Simulation summary

r2SCAN meta-GGA predicts that ZrK2Sb2O6 (space group R-3m) has a volume of 17.8 Å³ per atom.
r2SCAN meta-GGA predicts that NbAlO3 (space group P-6m2) (temperature: 300, grain: 20) has a largest principal value of the r2SCAN BTE lattice thermal conductivity tensor at 300 K of 55.36 W m⁻¹ K⁻¹, a lowest directional κ_L at 300 K (r2SCAN, phonon BTE) of 24.63 W m⁻¹ K⁻¹, a lattice thermal conductivity anisotropy ratio κ_max/κ_min at 300 K (BTE, r2SCAN) of 2.25, a κ_L (avg., isotopically pure, 300 K, r2SCAN-BTE) of 45.17 W m⁻¹ K⁻¹, an average phonon broadening relative to mode frequency at 300 K from the BTE with the r2SCAN functional of 1.1 % and a Λ at κ_cum/κ_L = 0.5 (r2SCAN phonon BTE, 300 K) of 59.9 nm.